Computed values

[PBE0-D3(BJ)] gas-phase reaction Ir(thd)(CO)2 → Ir(thd)(CO) + CO, thd: 2,2,6,6-tetramethyl-3,5-heptanedionato (remark: not checked against measurements): bond dissociation enthalpy at 298 K = 302.9 kJ/mol, reaction entropy at 298 K and 1 bar = 165 J/(mol K)
[r2SCAN-D4//PBE0-D3(BJ)] the gas-phase reaction AlH3(PH3) → AlH3 + PH3 (remark: this method missed its lab check): bond dissociation enthalpy at 298 K = 67.0 kJ/mol
[CCSD(T)//PBE0-D3(BJ)] gas-phase reaction TiCl(NMe2)3 → Ti(NMe2)3 + Cl: bond dissociation enthalpy at 298 K = 487.9 kJ/mol
[CCSD(T)//PBE0-D3(BJ)] gas-phase reaction Ga(NMe2)(OH)2 → Ga(OH)2 + NMe2 (remark: not checked against measurements): bond dissociation enthalpy at 298 K = 317.5 kJ/mol
[r2SCAN-D4//PBE0-D3(BJ)] gas-phase reaction Si(SiH3)(OMe)3 → Si(SiH3)(OMe)2 + OMe (remark: not checked against measurements): bond dissociation enthalpy at 298 K = 456.4 kJ/mol
[ωB97M-V//PBE0-D3(BJ)] gas-phase reaction YCl3(thf) → YCl3 + THF, thf: tetrahydrofuran (remark: not checked against measurements): bond dissociation enthalpy at 298 K = 151.7 kJ/mol, Gibbs energy of reaction at 298 K and 1 bar = 109 kJ/mol, Gibbs energy of reaction at 500 K and 1 bar = 77 kJ/mol, Gibbs energy of reaction at 700 K and 1 bar = 46 kJ/mol
[CCSD(T)//PBE0-D3(BJ)] gas-phase reaction BMe2Ph → BMe2 + Ph (remark: not checked against measurements): bond dissociation enthalpy at 298 K = 486.0 kJ/mol
[CCSD(T)//PBE0-D3(BJ)] gas-phase reaction ScCp2(NHtBu) → ScCp2 + NHtBu (remark: not checked against measurements): bond dissociation enthalpy at 298 K = 369.2 kJ/mol
[r2SCAN-D4//PBE0-D3(BJ)] gas-phase reaction In(SiH3)3 → In(SiH3)2 + SiH3 (remark: not checked against measurements): bond dissociation enthalpy at 298 K = 233.8 kJ/mol
[ωB97M-V//PBE0-D3(BJ)] gas-phase reaction GeH3Br → GeH3 + Br: bond dissociation enthalpy at 298 K = 331.9 kJ/mol, Gibbs energy of reaction at 298 K and 1 bar = 293 kJ/mol, Gibbs energy of reaction at 500 K and 1 bar = 267 kJ/mol, Gibbs energy of reaction at 700 K and 1 bar = 241 kJ/mol
[r2SCAN-D4//PBE0-D3(BJ)] the gas-phase reaction SbF → Sb + F: bond dissociation enthalpy at 298 K = 410.2 kJ/mol
[ωB97M-V//PBE0-D3(BJ)] gas-phase reaction MgCp(nPr) → MgCp + nPr (remark: not checked against measurements): bond dissociation enthalpy at 298 K = 257.4 kJ/mol, Gibbs energy of reaction at 298 K and 1 bar = 210 kJ/mol, Gibbs energy of reaction at 500 K and 1 bar = 176 kJ/mol, Gibbs energy of reaction at 700 K and 1 bar = 142 kJ/mol